{"compound": "hydroxyl-covered β-Ga₂O₃(010) surface bearing 5.8 terminal and 5.8 bridging OH groups nm⁻²", "system": "reaction O-SnMe3* + H2O → O-SnMe2(OH)* + CH4 (co-reactant's ligand exchange; following O-H* + SnMe4 → O-SnMe3* + CH4; the grafted Sn is bonded to one O of the surface), in-plane supercell area 1.37 nm²", "method": "RPBE//r²SCAN+rVV10", "remark": "not checked against measurements", "adsorption energy of the reactant before it reacts (negative values mean binding) [eV]": -0.16, "ΔE_rxn from the separated reactants to the separated products [eV]": -0.72, "reaction energy from separated reactants to separated products, best site found [eV]": -0.55, "energy of the adsorbed products relative to the separated reactants, before desorption [eV]": -0.60, "desorption energy E_des (gaseous product) [eV]": -0.12}
{"compound": "In-Ga-Zn oxide (amorphous, 3:2:1 metal atomic ratio)", "system": "In atom (bonded to 5 O; to 6 O without the defect; 2.89 Å from the defect) at interstitial H (charge -1; as a hydroxyl; nearest metals Ga at 2.5 Å, Ga at 2.6 Å, Ga at 2.6 Å, In at 2.8 Å and In at 2.8 Å)", "method": "LAK on r²SCAN geometries", "remark": "such values missed their lab check, which had only other elements; a learned potential made the glass; it may ionize in a larger cell; metals trap two of the electrons, and in HSE06 such forms are almost never as stable as charge +1; includes a lasting rearrangement of the glass", "¹¹⁵In quadrupole coupling C_Q (eQV_zz/h) [MHz]": 173}
{"compound": "wurtzite gallium mononitride", "system": "pair made of gallium-site iron and gallium-site lithium (Fe_Ga–Li_Ga), charge -1, spin 3, about Cs symmetry, nucleus: Li with 3 N at 1.96 to 2.00 Å, part of the defect, 3.21 Å from the atom with the most spin", "method": "DD-PBE0 on HSE06 geometries", "remark": "a state with opposed spins is lower; not HSE06's ground state", "⁷Li Fermi contact coupling A_iso [MHz]": -0.05, "lithium-7 axial hyperfine parameter (A∥ − a_iso)/2 [MHz]": -0.66, "⁷Li quadrupolar coupling constant CQ [MHz]": -0.34, "spin density integrated over the atom's Voronoi cell [electrons]": 0.034}
{"compound": "SiC", "space_group": "F-43m", "system": "Al on Si's site at the Si core of the Lomer edge dislocation, Burgers vector 1/2⟨110⟩, line along ⟨110⟩, glide plane (001), core structure: 5/7 ring, one defect per 12.3 Å of line", "method": "r2SCAN", "remark": "this method missed its lab check in Si; the crystal between the cell's cores is strongly sheared", "dislocation binding energy for a Fermi level 0.34 eV above the valence band maximum, positive if attractive [eV]": 0.69, "dislocation binding energy for a Fermi level 1.66 eV above the valence band maximum, positive if attractive [eV]": 0.69}
{"compound": "amorphous Al₂O₃ on an amorphous SiO₂ substrate", "system": "Al atom (bonded to 5 O at 1.77 to 2.09 Å; 4.6 Å from the defect's centre; 1.8 Å into the amorphous Al2O3 from the interface) at interstitial H (charge +1; 0.1 Å into the amorphous Al2O3 from the interface) in a stack", "method": "HSE06 ΔSCF", "remark": "atoms' shifts narrowly missed their lab check; one small model of the interface; includes a wider rearrangement of the stack; the frozen core made Al's shifts 12% off in test molecules", "Al 2p core-electron binding energy shift (ΔCEBE), zeroed at the interior average of the amorphous Al₂O₃ film without the defect [eV]": 1.22}
{"compound": "reaction Ni(iPr-dad)2* → Ni(iPr-dad)* + iPr-dad* on Al-terminated Ni2Al3(10-11)", "system": "iPr-dad: 1,4-diisopropyl-1,4-diazabutadiene", "method": "harmonic transition-state theory on RPBE//rev-vdW-DF2", "remark": "the path may rise further; only an estimate, as no saddle converged", "base-10 logarithm of the forward reaction rate constant in s⁻¹ at 200 °C": 6.8, "base-10 logarithm of the forward reaction rate constant in s⁻¹ at 300 °C": 7.7, "base-10 logarithm of the forward reaction rate constant in s⁻¹ at 400 °C": 8.4, "log10 of the reaction probability per gas-surface collision at 300 °C": -11.2}
{"compound": "bare InP(110)", "system": "reaction N2H4 → NHNH2* + H* (dissociative adsorption), 1.47 nm² cell", "method": "r²SCAN+rVV10", "r(H-P), bond formed, in the product geometry [Å]": 1.42, "r(N-In), bond formed, in the product geometry [Å]": 2.17}
{"compound": "AlI₃* → AlI₂* + I*, Al/Cu-terminated θ-CuAl₂(101)", "method": "rev-vdW-DF2", "remark": "this method missed its lab check", "Ea from the adsorbed reactant [eV]": 0.01, "energy of the activated complex relative to the reactant in the gas phase [eV]": -1.93}
{"compound": "wurtzite AlN", "space_group": "P63mc", "system": "Ca on Al's site next to a vacancy of N, in its lowest form at each charge", "method": "HSE06", "remark": "not checked against measurements", "minimum principal component of the elastic dipole tensor for q = 0 (positive = expansive) [eV]": 7.9, "middle principal value of the elastic dipole tensor Pij at q = 0 (positive = expands the crystal) [eV]": 11.2, "largest principal value of the elastic dipole tensor in charge state 0 (positive for lattice expansion) [eV]": 16.3}
{"compound": "the reaction MoO2(acac)2(g) + Al(CH3)3(g) → Mo(s) + Al(acac)(CH3)2(g) + 1/2 CH3C(O)CHCCH2(g) + 7/2 HCHO(g)", "system": "acac: acetylacetonate", "method": "ωB97M(2) with measured sublimation enthalpies", "remark": "the same calculation in ωB97M-V missed its lab check", "ΔH_298K for the reaction [eV]": 3.31}
{"compound": "gas-phase reaction SiHF₂N(CH₃)₂ + HF → SiF₃N(CH₃)₂ + H₂", "method": "transition-state theory with Eckart tunneling on CCSD(T)//ωB97X-D3(BJ)", "remark": "the same calculation in ωB97M-V missed its lab check on rates", "log₁₀ of the second-order rate constant (cm³ molecule⁻¹ s⁻¹) in the infinite-pressure limit at 100 °C": -30.0, "log₁₀ of the second-order rate constant (cm³ molecule⁻¹ s⁻¹) in the infinite-pressure limit at 200 °C": -26.6, "log₁₀ of the second-order rate constant (cm³ molecule⁻¹ s⁻¹) in the infinite-pressure limit at 300 °C": -24.3, "log₁₀ of the second-order rate constant (cm³ molecule⁻¹ s⁻¹) in the infinite-pressure limit at 400 °C": -22.7}
{"compound": "oxygen interstitial close to the amorphous HfO₂/amorphous InGa₃Zn₂O₈ interface", "system": "z = 4.1 Å into a-HfO₂ (z = 0 at interface 2), bonding neighbors: q = 0, 2 Hf + 1 O, and q = -2, 5 Hf", "method": "HSE06", "remark": "one site in one model; its depth differs with its charge", "net spin magnetic moment in charge state -1 [μB]": 1, "shortest bond length of the O atom, to Hf, charge state -1 [Å]": 2.082, "IAO charge of the O atom, charge state -1 [e]": -0.62, "maximum Hirshfeld spin moment on a single atom (O), charge state -1 [μB]": 0.55}
{"compound": "Mg3CdTe4", "space_group": "P-43m", "system": "Cu on Mg's site, an ordered alloy", "method": "r²SCAN+rVV10 with HSE06 band edges", "remark": "this method missed its lab check on levels", "zero-phonon line for electron capture in charge state 0 [eV]": 1.83, "lattice relaxation energy for electron capture by the 0 charge state [eV]": 0.21, "avg. phonon energy (e⁻ capture at q = 0) [meV]": 22, "Huang–Rhys factor (lower bound) for electron capture in the 0 charge state": 9.7, "classical nonradiative multiphonon (NMP) barrier for electron capture in charge state 0 [eV]": 3.13, "spectral width of the emission at T = 300 K (e⁻ capture, initial q = 0) [eV]": 0.25}
{"compound": "Zr diffusion in bulk fcc Rh", "method": "r2SCAN", "remark": "this method missed its lab check", "activation energy of diffusion, Ea, with any defect formation energy included [eV]": 3.46}
{"compound": "aqueous-phase reaction between H₂O and Hf(OH)₃(OHfF₃) forming HfF₃(OH) and Hf(OH)₄", "system": "in pure water, 1 M undissociated molecules, continuum solvation only", "method": "ωB97M-V/C-PCM//B3LYP-D4", "remark": "checked against only a few measurements", "ΔG_rxn at 25 °C [kJ mol⁻¹]": 14.4}
{"compound": "HCl-modified (3.4 nm⁻²) reconstructed a-Si₃N₄ surface with NH₂ and NH", "system": "recoil ejection of SiCl(NH2) from the surface, 17.62 eV center-of-mass recoil of SiCl(NH₂) along the outward normal, with its Si atom 1.89 Å below the highest atom and 2 Si-N bonds to the substrate, cell area 1.16 nm², T = 0 K, one trajectory", "method": "r²SCAN molecular dynamics", "remark": "a learned potential made the glass", "restoring force on the SiCl(NH₂) group at t = 8.23 fs [eV/Å]": 7.40, "restoring force on the SiCl(NH₂) group at t = 16.82 fs [eV/Å]": 8.10, "restoring force on the SiCl(NH₂) group at t = 27.31 fs [eV/Å]": 7.19, "restoring force on the SiCl(NH₂) group at t = 40.81 fs [eV/Å]": 3.58, "restoring force on the SiCl(NH₂) group at t = 56.99 fs [eV/Å]": 1.00, "restoring force on the SiCl(NH₂) group at t = 74.47 fs [eV/Å]": 0.28}
{"compound": "an O vacancy near the interface of orthorhombic Hf0.5Zr0.5O2(100) on amorphous SiO2", "system": "3.0 Å into the orthorhombic Hf0.5Zr0.5O2 from interface 1", "method": "TASK", "remark": "one site in one model; a nearby site is lower; a lower state of another sort isn't counted; the same calculation in HSE06 missed its lab check", "Et − EV (+2/+1, o-Hf₀.₅Zr₀.₅O₂) [eV]": 3.50}
{"compound": "clean (0001) surface of Re", "system": "reaction WF6 → WF5* + F* (dissociative adsorption), in-plane supercell area 1.05 nm²", "method": "RPBE//r²SCAN+rVV10", "remark": "r2SCAN+rVV10 missed its lab check on barriers; a barrierless path may exist; a higher saddle may lie on the way; the saddle covers only a later part of the step", "energy barrier measured from the start of the path [eV]": -0.03, "ETS relative to separated reactants [eV]": 0.84, "maximum uphill energy along the reaction pathway, from any state to any later one [eV]": 0.87}
{"compound": "zinc-blende ZnS(110) with a monolayer of H₂S (one per top-layer Zn) that is one-third dissociated to SH and H", "system": "F atom (in F5W; bonded to W; F-W 1.86 Å; one of 4 alike) of the adsorbed product of the step S-H* + WF6 → S-WF5* + HF, surface coverage 0.82 nm⁻²", "method": "PBEsol ΔSCF on r²SCAN+rVV10 geometries", "remark": "not checked against measurements; the surface is metastable, as it has a lower form; the product may have lower forms; less sure, as electrons probably drifted into a level that the hole pulls down", "F 1s core-level shift (CLS) from the line of F bound to W in gas-phase WF₆ [eV]": -3.39}
{"compound": "second transition state in the aqueous oxidation of the Si-Si bond of Si(OH)3-SiH2BH3⁻ (a cluster model of boron-doped silicon) by peracetic acid", "system": "3 further explicit waters, etchant at 1 mol/L, multistep oxidation; at this point: H transfer", "method": "ωB97M-V/SMD//B3LYP-D4", "Wiberg bond index (WBI) for the Si-Si bond to the departing group": 0.90, "IAO partial charge of the central Si [e]": 1.46, "IAO partial charge of the leaving silicon atom [e]": 0.25}
{"compound": "amorphous Ga-Zn oxide (Ga:Zn = 1:5)", "system": "O atom (bonded to 1 Ga and 3 Zn; 2.99 Å from the defect) at an O vacancy (charge 0; the missing O was bonded to 1 Ga and 2 Zn; nearest metals Ga at 1.5 Å, Zn at 1.5 Å, Zn at 1.8 Å, Ga at 3.1 Å and Zn at 3.2 Å)", "method": "r2SCAN", "remark": "not checked against measurements; a learned potential made the glass; with the core hole its sign may differ", "O 1s BE shift (initial state only) vs. mean O BE of the defect-free film [eV]": 0.19, "change in the atom's initial-state O 1s binding energy on introducing the defect [eV]": -0.15}
{"compound": "amorphous Ga-Zn oxide (Ga:Zn = 1:2)", "system": "O atom (neighbours Ga at 1.86 Å (which has 4 O), Ga at 1.91 Å (5 O), Zn at 1.94 Å (4 O)), defect-free, quenched sample 6, 1 eV broadening, energy scale calibrated to ZnO's measured peak", "method": "r²SCAN with half a core hole", "remark": "not checked against measurements; a learned potential made the glass", "O K-edge XANES peak height (absolute cross section, peak 1 of 2) [Mb]": 1.06, "oxygen K-edge photoabsorption cross section at peak 2 of 2 [Mb]": 1.23}
{"compound": "gaseous TaF5(OMe2)", "system": "name: (dimethyl ether)pentafluorotantalum", "method": "G0W0@ωB97X-D3(BJ)//ωB97X-D3(BJ)", "remark": "not checked against measurements", "negative of the energy of occupied level 1 relative to vacuum, counted from the highest, degenerate levels grouped [eV]": 12.4, "negative of the energy of occupied level 2 relative to vacuum, counted from the highest, degenerate levels grouped [eV]": 14.0, "negative of the energy of occupied level 3 relative to vacuum, counted from the highest, degenerate levels grouped [eV]": 14.3, "negative of the energy of occupied level 4 relative to vacuum, counted from the highest, degenerate levels grouped [eV]": 14.5, "negative of the energy of occupied level 5 relative to vacuum, counted from the highest, degenerate levels grouped [eV]": 14.7, "negative of the energy of occupied level 6 relative to vacuum, counted from the highest, degenerate levels grouped [eV]": 15.1}
{"compound": "a single Mg adatom on monolayer 1T-PtSe2", "method": "PBEsol", "remark": "the same calculation in r2SCAN+rVV10 missed its lab check on metal adatoms", "adsorption energy referenced to the isolated gas-phase atom (negative if bound) [eV]": -0.959}